ScHfRh2 [P4/mmm] | r²SCAN | plasma frequency: 5.78 eV | rms Fermi velocity: 5.44 ×10⁵ m/s | resistivity times mean free path: 8.70 ×10⁻¹⁶ Ω m² | lowest plasma frequency: 5.55 eV | highest plasma frequency: 6.21 eV | resistivity times mean free path along best axis: 7.77 ×10⁻¹⁶ Ω m²
CaAu2P [Cm] | r²SCAN | plasma frequency: 3.49 eV | rms Fermi velocity: 4.82 ×10⁵ m/s | resistivity times mean free path: 20.9 ×10⁻¹⁶ Ω m² | lowest plasma frequency: 2.68 eV | highest plasma frequency: 4.50 eV | resistivity times mean free path along best axis: 14.2 ×10⁻¹⁶ Ω m²
Sc2Pt2InAl3 [Cm] | r²SCAN | plasma frequency: 3.88 eV | rms Fermi velocity: 5.34 ×10⁵ m/s | resistivity times mean free path: 19.0 ×10⁻¹⁶ Ω m² | lowest plasma frequency: 2.84 eV | highest plasma frequency: 4.86 eV | resistivity times mean free path along best axis: 12.5 ×10⁻¹⁶ Ω m²
La3Ir2Si3 [Cmcm] | r²SCAN | plasma frequency: 2.61 eV | rms Fermi velocity: 3.11 ×10⁵ m/s | resistivity times mean free path: 25.2 ×10⁻¹⁶ Ω m² | lowest plasma frequency: 1.67 eV | highest plasma frequency: 3.44 eV | resistivity times mean free path along best axis: 15.9 ×10⁻¹⁶ Ω m²